Simulation summary

When Zr₂TiAg₃ (space group P4/mmm) is calculated with AM05, the density of states within about 0.2 eV of the Fermi energy is 1.048 states/eV per atom, the degree of spin polarisation around EF is -0.93 % and the largest on-site spin moment is 0.517 μB. When ScSeF (space group Pmmn) is calculated with G0W0+BSE, the Eb (lowest direct exciton) is 0.604 eV, the energy of the first bright exciton is 2.976 eV and the refractive index at λ = 589 nm from the Bethe–Salpeter equation is 2.430. We ran HSEsol on La2FeCoO6 (space group R-3) and found that its theoretical band gap is 2.87 eV. We ran DFT-PBEsol on HfFe₆Ir (space group P4/mmm) (constrained to the VFe₆Ir lattice) and found that its mean nearest-neighbor separation is 2.463 Å and its Hf-site bond length averaged over the 8 nearest neighbours is 2.496 Å. When AuOF (space group C2/m) is calculated with DFT (LDA), the density of states within about 0.2 eV of the Fermi energy is 0.772 states/eV per atom. When In₃Al₂GaN₅As (space group Cm) is calculated with DFT-r2SCAN, the distance from gallium to the closest atom in its first coordination shell is 2.039 Å and the maximum distance from Ga to its first-shell neighbors is 2.322 Å. When C₅H₇F₂N₅ (space group Pnma) is calculated with rVV10, the volume is 8.9 Å³/atom. When C₂₀H₂₀F₆O₄PS₁₂ (space group P-1) is calculated with vdW-DF2, the density of states within about 0.4 eV of the Fermi energy is 0.074 states/eV per atom. We ran PET-MAD-S 1.6+D3(BJ) (machine-learned potential) on Al₅PSb₄ (space group R3m) (+1.5% biaxial strain parallel to (0001)) and found that its volume is 27.8 Å³/atom. When Ir3Sn7 (space group Im-3m) is calculated with WC, the theoretical band gap is 0.00 eV. When Ta2Nb2Ru5 (space group Immm) is calculated with HSE12, the density of states within about 0.2 eV of the Fermi energy is 0.550 states/eV per atom. We ran PET-OMat-S (machine-learned potential) on FeAg₂Cu₃Sn₆ (space group P3m1) and found that its lowest zone-center optical phonon frequency (negative if imaginary) is 36.97 cm^-1. We ran MACE-MPA-0 (machine-learned potential) on TiAu8 (space group I4/mmm) and found that its polycrystalline shear modulus in the Voigt-Reuss-Hill approximation is 23.05 GPa, its Young's modulus (Voigt–Reuss–Hill average) is 65.31 GPa, its C11 is 153.8 GPa, its C12 is 111.9 GPa, its C13 is 123.4 GPa and its C33 is 150.4 GPa. When Co₂In₂SnSb (space group R3m) is calculated with r2SCAN+rVV10, the volume is 19.1 Å³/atom. When NaAlAsH (space group P6₃mc) is calculated with DFT-PBEsol (remark: without LO-TO splitting), the ω_max(Γ) is 1607 cm^-1. When cristobalite-like GeSe2 (space group I-42d) is calculated with DFT-r2SCAN, the C33 is 37.06 GPa, the C44 is 22.17 GPa, the Poisson's ratio (Voigt–Reuss–Hill average) is 0.230, the vL (polycrystal) is 2.856 km s⁻¹, the S-wave velocity of the polycrystalline material is 1.691 km s⁻¹ and the elastic-constant Debye temperature TD is 183.3 K.